DFT results

SiGe (F-43m) with Se on 6.25% of the Si sites (1.5×10²¹ cm⁻³), ordered alloy, periodic array of neutral dopants, at the undoped r2SCAN lattice, site symmetry -43m, no spin-orbit coupling / r²SCAN (remark: not checked against measurements; a negative gap means that bands overlap; its carriers are neither clearly free nor bound) / calculated gap between occupied and unoccupied bands of the doped supercell at the sampled k-points: -0.026 eV
anatase TiO2 (I41/amd) with a 6.25% Ce fraction on the Ti sublattice (1.8×10²¹ cm⁻³), without spin-orbit coupling, periodic arrangement of neutral dopant atoms, undoped bulk r2SCAN cell dimensions / r²SCAN (remark: not checked against measurements; other states lie between the host-like edges) / calculated gap between occupied and unoccupied bands of the doped supercell at the sampled k-points: 2.515 eV
Zn2SnO4 (P4122) with W on 25% of the Sn sites (3.1×10²¹ cm⁻³), periodic array of neutral dopants, at the undoped r2SCAN lattice, no spin-orbit coupling / HSE06 on r2SCAN geometries (remark: not checked against measurements; other states lie between the host-like edges) / calculated gap between occupied and unoccupied bands of the doped supercell at the sampled k-points: 0.532 eV